Formula, Case, Functional, Remark, d_min(Cl_ads-In_surf) [Å], d_min(W_ads-O_surf) [Å], Largest Δd(W-Cl) on adsorption [Å]
"WCl5 adsorbed on fluorinated bixbyite In2O3(111), with 3.4 bridging F per nm²", "coverage 0.56 per nm², intact", r2SCAN+rVV10, "partly dissociated, with a bond stretched by over 18%; the gap nearly closes, so it's sensitive to the cell and method; a bond of the surface opens", 2.54, 1.75, 0.549